Simulation summary

Within HSE06, LaPd4Al3 [R-3m] (remark: without LO-TO splitting) is found to have a top optical phonon of 331 cm⁻¹.